Simulation summary

amorphous In-Ga-Zn oxide (In:Ga:Zn = 2:3:1), In atom (bonded to 5 O; to 4 O without the defect; 2.53 Å from the defect) at interstitial H (charge -1; as a hydroxyl; nearest metals Zn at 2.4 Å, In at 2.5 Å, In at 2.5 Å, In at 2.6 Å and In at 2.9 Å) by DFT (r2SCAN) (remark: such values missed their lab check, which had only other elements; a learned potential made the glass; metals trap two of the electrons, and in HSE06 such forms are almost never as stable as charge +1; includes a lasting rearrangement of the glass) => C_Q (e²qQ/h) of ¹¹⁵In 252 MHz, asymmetry ηQ of the quadrupole coupling tensor 0.54
aqueous-phase reaction between HF and Si(NH₂)(NHSiH₃)₃ forming SiH₃(NH₂) and SiF(NH₂)(NHSiH₃)₂, undissociated solutes at 1 mol L⁻¹ in pure water, no explicit solvent molecules by PBE0-D3(BJ)/SMD//B3LYP-D4 (remark: checked against only a few measurements; the continuum hydrates HF too weakly) => free energy of reaction ΔGr (T = 25 °C) -76.0 kJ/mol